At the PBEsol on HSE06 geometries level, In on Ga's site next to a vacancy of N in wurtzite GaN [P63mc] (charge 0, spin 1/2, about Cs symmetry, nucleus: N with 4 Ga at 1.94 to 1.95 Å, 5.05 Å from the atom with the most spin, mean of 2 alike) shows a ¹⁴N isotropic hyperfine coupling constant of 20.8 MHz, a ¹⁴N anisotropic hyperfine constant b (A∥ = a + 2b) of 1.68 MHz, a CQ(¹⁴N) of 0.22 MHz and an atomic spin population (Voronoi partitioning) of 0.041 electrons. At the hybrid DFT (HSE06) level, Ti on B's site in BN [F-43m] (charge 0, spin 1/2, about D2d symmetry, nucleus: N with 4 B at 1.54 to 1.57 Å, 3.99 Å from the atom with the most spin, mean of 8 alike) shows a ¹⁴N isotropic hyperfine coupling constant of 0.88 MHz, a ¹⁴N anisotropic hyperfine constant b (A∥ = a + 2b) of 0.14 MHz, a CQ(¹⁴N) of -0.43 MHz, a quadrupole asymmetry parameter of 0.08, an atomic spin population (Voronoi partitioning) of 0.001 electrons and a Np↑ − Np↓ in the atom's PAW sphere of 0.001 electrons. According to r2SCAN on HSE06 geometries, the nitrogen-zirconium pair (N_O–Zr_Hf) in monoclinic hafnium oxide [P2_1/c, #14] (charge +2, spin 1/2, on the O site with 3 Hf at a mean 2.08 Å, about C1 symmetry, nucleus: N with 1 O at 1.38 Å, 1 Zr at 2.15 Å and 1 Hf at 2.24 Å, part of the defect and with the most spin) (remark: in a test radical the isotropic part was over 25% off the all-electron value) has a ¹⁴N isotropic hyperfine coupling constant of 58.8 MHz and a ¹⁴N anisotropic hyperfine constant b (A∥ = a + 2b) of 40.3 MHz. At the DD-PBE0 on HSE06 geometries level, the gallium-nitrogen pair (Ga_Zr–N_O) in monoclinic zirconia (charge -1, spin 1/2, on the O site with 3 Zr at a mean 2.09 Å, about C1 symmetry, nucleus: N with 1 Ga at 1.98 Å and 2 Zr at 2.20 to 2.21 Å, part of the defect and with the most spin) (remark: this charge is never the stable one) shows a ¹⁴N isotropic hyperfine coupling constant of 20.9 MHz, a ¹⁴N anisotropic hyperfine constant b (A∥ = a + 2b) of 37.9 MHz, a CQ(¹⁴N) of 5.74 MHz and an atomic spin population (Voronoi partitioning) of 0.886 electrons. At the PBEsol on HSE06 geometries level, the germanium-vacancy pair (Ge_Al–v_N) in aluminum nitride (charge +1, spin 1/2, about Cs symmetry, nucleus: N with 4 Al at 1.86 to 1.90 Å, 4.77 Å from the atom with the most spin, mean of 2 alike) shows a ¹⁴N isotropic hyperfine coupling constant of 12.4 MHz, a ¹⁴N anisotropic hyperfine constant b (A∥ = a + 2b) of 2.03 MHz, a CQ(¹⁴N) of 0.15 MHz and an atomic spin population (Voronoi partitioning) of 0.044 electrons. At the PBEsol on HSE06 geometries level, palladium on the silicon site (Pd_Si) in beta-silicon nitride (charge +1, spin 1/2, about Cs symmetry, nucleus: N with 2 Si at 1.75 Å and 1 Pd at 1.83 Å, 1.83 Å from the atom with the most spin) shows a ¹⁴N isotropic hyperfine coupling constant of 8.43 MHz, a ¹⁴N anisotropic hyperfine constant b (A∥ = a + 2b) of 6.12 MHz, a CQ(¹⁴N) of -1.43 MHz and an atomic spin population (Voronoi partitioning) of 0.077 electrons. At the r2SCAN on HSE06 geometries level, the fluorine-nitrogen pair (F_O–N_O) in disilicon dinitride oxide [Cmc2_1, #36] (charge +1, spin 1/2, about Cs symmetry, nucleus: N with 2 Si at 1.70 Å, part of the defect and with the most spin) (remark: in a test radical the isotropic part was over 25% off the all-electron value) shows a ¹⁴N isotropic hyperfine coupling constant of 48.8 MHz and a ¹⁴N anisotropic hyperfine constant b (A∥ = a + 2b) of 37.4 MHz. According to r2SCAN on HSE06 geometries, the nitrogen-silicon pair (N_O–Si_Ge) in argutite (germanium dioxide) (charge 0, spin 1/2, about C2v symmetry, nucleus: N with 1 Si at 1.89 Å and 2 Ge at 1.93 Å, part of the defect and with the most spin) (remark: in a test radical the isotropic part was over 25% off the all-electron value) has a ¹⁴N isotropic hyperfine coupling constant of 60.2 MHz and a ¹⁴N anisotropic hyperfine constant b (A∥ = a + 2b) of 41.9 MHz. At the r2SCAN on HSE06 geometries level, the nitrogen-sodium pair (N_O–Na_Mg) in magnesium oxide (charge 0, spin 1, about C2v symmetry, nucleus: N with 5 Mg at 2.19 to 2.22 Å and 1 Na at 2.24 Å, part of the defect and with the most spin) (remark: in a test radical the isotropic part was over 25% off the all-electron value) shows a ¹⁴N isotropic hyperfine coupling constant of 31.7 MHz and a ¹⁴N anisotropic hyperfine constant b (A∥ = a + 2b) of -18.6 MHz. According to r2SCAN on HSE06 geometries, the nitrogen-copper pair (N_O–Cu_i) in sapphire (alumina) (charge +3, spin 3/2, about C1 symmetry, nucleus: N with 1 Cu at 1.93 Å and 4 Al at 1.96 to 2.27 Å, part of the defect and with the most spin) (remark: in a test radical the isotropic part was over 25% off the all-electron value) has a ¹⁴N isotropic hyperfine coupling constant of 20.0 MHz and a ¹⁴N anisotropic hyperfine constant b (A∥ = a + 2b) of -8.95 MHz. According to DD-PBE0 on HSE06 geometries, the chlorine-nitrogen pair (Cl_C–N_C) in 4H-silicon carbide (4H polytype, charge +1, spin 1/2, on the hexagonal site of C and the hexagonal site of C, about C1 symmetry, nucleus: N with 3 Si at 1.75 to 1.78 Å, part of the defect, 5.06 Å from the atom with the most spin) has a ¹⁴N isotropic hyperfine coupling constant of 0.26 MHz, a ¹⁴N anisotropic hyperfine constant b (A∥ = a + 2b) of 0.06 MHz, a CQ(¹⁴N) of -2.12 MHz and an atomic spin population (Voronoi partitioning) of 0.002 electrons.